DFT results

Si at the Σ27 (115)[1-10] symmetric tilt grain boundary in fcc Cu, one solute atom per 1.00 nm² / r2SCAN meta-GGA (remark: this method missed its lab check) / segregation energy from a substitutional site in bulk Cu (negative if bound) (most stable site): -0.13 eV